| Formula | Space group | System | Theory | Remark | Result |
|---|---|---|---|---|---|
| Sc8Se3S3 | C2/m | - | SG4 | doubtful: it includes the strain energy of another functional's geometry | formation energy -1.52 eV/atom |
| La3IrNi2Zn3 | P-62m | - | SevenNet-0 (machine-learned potential) | without LO-TO splitting | highest zone-center phonon frequency 155 cm-1 |
| O3-CoO₂ | - | ultrathin sheet, thickness of 4 layers | LDA | - | density of states within about 0.2 eV of the Fermi level 0.876 states/eV per atom; spin polarisation near the Fermi level -46.86 %; largest spin moment on one atom 0.634 μB |
| Sr2PdAl | R3m | (11-20) surface, 17.4 Å film | HSE06 | - | work function 2.90 eV |
| Ti4GeN3 | P63/mmc | - | LDA | - | density of states within about 0.4 eV of the Fermi level 0.462 states/eV per atom |
| Co₁₀InNi₂Rh₃ | Pm, monoclinic | - | PBEsol | - | net magnetic moment 1.20 μB/atom |
| ordered Ge₀.₄Si₀.₆ | I4₁, tetragonal | B_Si (next to 1 Ge and 3 Si), on 1 of 24 sublattice sites | PET-MAD-S 1.6 (machine-learned potential) | - | substitution energy 0.46 eV |
| Cl₂FrK (112̄0) surface | R3̄m, rhombohedral | 9.3 Å thick | PBEsol | - | calculated smallest direct gap 4.088 eV |
| MnPdCo5Ni | Amm2 | - | r²SCAN | - | volume 11.8 Å³/atom |
| Mo₅Pt₄ (110) surface | I4/mmm, tetragonal | 11.8 Å thick | optPBE-vdW | - | density of states within about 0.2 eV of the Fermi level 1.052 states/eV per atom |
| AsCaCu (110) surface | I4₁md, tetragonal | 4.3 Å thick | r²SCAN+D3(BJ)-ATM+SOC | - | calculated band gap 0.24 eV |
| ordered PtS₀.₅Se₁.₅ | P3m1, trigonal | Sᵢ⁰, 24-atom cell, μ_i = μ_i(pure element) | rev-vdW-DF2 | - | formation energy 1.74 eV |
| MgLaZn | P-62m | (10-10) surface, 6.4 Å film | r²SCAN | - | mean distance to the nearest neighbour 2.886 Å; distance between the film's outermost nuclei 5.078 Å; shortest distance between two atoms 2.784 Å |
| Rh₅Ru₄ | I4/mmm, tetragonal | Fe_Rh (next to 8 Rh and 4 Ru), on 1 of 15 sublattice sites | r²SCAN | - | substitution energy 0.23 eV |
| Mo₂NbW (100) surface | Immm, orthorhombic | 9.5 Å thick | vdW-DF3-opt2 | - | density of states within about 0.2 eV of the Fermi level 0.996 states/eV per atom |
| SrMg5P4 | P-3m1 | (11-20) surface, 8.4 Å film | r²SCAN | - | ionization energy 4.47 eV |
| Ga₆Sr | P4/mmm, tetragonal | Hg_Ga (3-fold site), on 1 of 24 sublattice sites | HISS | - | density of states within about 0.4 eV of the Fermi level 0.240 states/eV per atom |
| A-type Y2O3 | P-3m1 | P substituting for O (6-fold site), 1 in 18 | r²SCAN | doubtful: differences from other cells or methods may come from unequal k-meshes, smearings or other settings | largest spin moment on one atom 0.580 μB |
| AlKO₄Si | I4̄, tetragonal | - | PBEsol | - | calculated widest gap near the Fermi level 4.710 eV; calculated gap between filled and empty levels 4.710 eV |
| C₂Hf₄N₃Nb | I4mm, tetragonal | V_C⁰ (next to 2 Hf and 4 Nb), 50 atoms per supercell | r²SCAN | - | mean outward shift of the defect site's first shell of neighbours 0.074 Å; largest shift of a host atom 0.093 Å |
| Pb5S2Se2Te | Cm | Sn substituting for Pb (next to 3 S and 3 Se), 1 in 15 | r²SCAN | doubtful: the cells may differ in a second way, such as a distortion that only some of them made, so their differences needn't come from the stated change | lattice constant a 7.594 Å; lattice constant b 4.356 Å; lattice constant c 17.92 Å; mean distance from the doped site to its 6 nearest neighbours 3.033 Å; change in volume per atom 0.159 % |
| O₄SiZr | I4₁/amd, tetragonal | Mo_Zr, on 1 of 6 sublattice sites | r²SCAN | - | substitution energy 7.52 eV |
| Nb₃Si₂ (100) surface | P4/mbm, tetragonal | 10.1 Å thick | r²SCAN | - | mean distance to the nearest neighbour 2.535 Å; distance between the film's outermost nuclei 8.579 Å; shortest distance between two atoms 2.421 Å |
| CdO₆Pt₃ | Cmmm, orthorhombic | Ga_Cd, on 1 of 4 sublattice sites | r²SCAN | doubtful: the moment doesn't fit the electron count, so bands are partly filled on this k-mesh | net spin moment of the cell 0.882 μB; largest spin moment on one atom 0.066 μB |
| NbPt₂ScSn₂ (100) surface | Pmn2₁, orthorhombic | 4.4 Å thick | HSE06 | doubtful: it includes the strain energy of another functional's geometry | surface energy 1.71 J/m2 |
| N₄Nb₂TiZr (112̄0) surface | P3m1, trigonal | 6.0 Å thick | PET-OMat-S (machine-learned potential) | - | surface energy 2.17 J/m2 |
| Zn2InAl2 | I4/mmm | (100) surface, 4.0 Å film | PBEsol | - | work function 4.31 eV |
| CaO₈Ti₂W (100) surface | C2/m, monoclinic | 7.0 Å thick | optB86b-vdW | - | electron affinity 4.54 eV |
| HfTiN2 | P63/mmc | (11-20) surface, 7.7 Å film | PBEsol | - | density of states within about 0.2 eV of the Fermi level 0.412 states/eV per atom |
| ScSiSm | I4/mmm, tetragonal | - | HSE06 | - | net magnetic moment 2.00 μB/atom |
| Sr3Al11 | C2/m | - | SOGGA | - | density of states within about 0.4 eV of the Fermi level 0.382 states/eV per atom |
| HfLa₃Sb₅ | P6₃/mcm, hexagonal | Sb_Hf⁰, 36-atom cell, μ_i = μ_i(pure element) | r²SCAN | - | formation energy 3.13 eV |